optB86b-vdW predicts that As_{Sn} in a sheet of Ac2SnAt2 (1 in 7) (remark: doubtful) has a M_tot per cell of 0.000 μB and a highest spin moment of any atom of 0.000 μB.